Calculated properties

## amorphous SiO₂ surface with an OH density of 4.1 nm⁻², reaction [C5H13O2Si]* + Mo(CO)6 → [C5H13O2Si]Mo(CO)5* + CO at a full inhibitor layer of trimethoxy(propyl)silane (bound by Si(nPr)(OMe)3 + H* → SiC5H13O2* + CH4O; 2.8 per nm²), less one molecule per cell,, supercell area of 1.45 nm²
ωB97M-V//r2SCAN+rVV10 results
remark: not checked against measurements; one patch of a glass that a learned potential made; the slab has a lower form
transition-state level, with the zero of energy at the separated reactants: 0.81 eV
barrier height measured from the adsorbed state: 1.58 eV
E(adsorbed products) − E(separated reactants): 0.24 eV
overall energy change of reaction from isolated reactants to isolated products: 0.42 eV

## a-Si₃N₄ with 4.3 NH₂/nm² and 4.3 NH/nm², reaction [C5HF6O2]* + Mo(CO)6 → [C5HF6O2]Mo(CO)5* + CO at a full inhibitor layer of hexafluoroacetylacetone (enol) (bound by Hhfac + NH2* → C5HO2F6* + NH3; 1.7 per nm²), supercell area of 1.16 nm²
ωB97M-V//r2SCAN+rVV10 results
remark: not checked against measurements; its edge-sharing tetrahedra may be unusually reactive; one patch of a glass that a learned potential made; the slab has a lower form
transition-state level, with the zero of energy at the separated reactants: 1.14 eV
barrier height measured from the adsorbed state: 1.63 eV
E(adsorbed products) − E(separated reactants): 0.69 eV
overall energy change of reaction from isolated reactants to isolated products: 0.85 eV

## amorphous Al₂O₃ surface with an OH density of 7.2 nm⁻², reaction [C2H5S]* + MoO2Cl2 → Cl* + [C2H5S]MoO2Cl at a full inhibitor layer of ethanethiol (bound by EtSH + OH* → C2H5S* + H2O; 4.5 per nm²), supercell area of 1.11 nm²
rev-vdW-DF2//r2SCAN+rVV10 results
remark: not checked against measurements; one patch of a glass that a learned potential made; the slab has a lower form
transition-state level, with the zero of energy at the separated reactants: -0.34 eV
barrier height measured from the adsorbed state: 0.49 eV
E(adsorbed products) − E(separated reactants): -0.91 eV
overall energy change of reaction from isolated reactants to isolated products: -0.19 eV

## clean (0001) facet of Ru, reaction Hf(NMe2)4 → C8H23HfN4* + H* (by C-H scission; Hf(NMe2)4 = tetrakis(dimethylamido)hafnium) at a full inhibitor layer of ethanethiol (bound by EtSH → C2H5S* + ½ H2; 6.3 per nm²), supercell area of 1.57 nm²
rev-vdW-DF2//r2SCAN+rVV10 results
remark: not checked against measurements
transition-state level, with the zero of energy at the separated reactants: 2.36 eV
barrier height measured from the adsorbed state: 2.85 eV
transition-state destabilization by the inhibitor (positive if raised), inhibited minus uninhibited surface at their respective best sites: 5.20 eV

## clean (110) facet of W, reaction HfCp(NMe2)3 → C11H22HfN3* + H* (by C-H scission; HfCp(NMe2)3 = (cyclopentadienyl)tris(dimethylamido)hafnium) at a full inhibitor layer of ethanol (bound by EtOH → C2H5O* + ½ H2; 6.7 per nm²), less one molecule per cell,, supercell area of 1.48 nm²
optB88-vdW//r2SCAN+rVV10 results
remark: not checked against measurements; the inhibitors move aside, over an unknown barrier; the reference layer relaxed to a lower form
transition-state level, with the zero of energy at the separated reactants: 1.52 eV
transition-state destabilization by the inhibitor (positive if raised), inhibited minus uninhibited surface at their respective best sites: 4.04 eV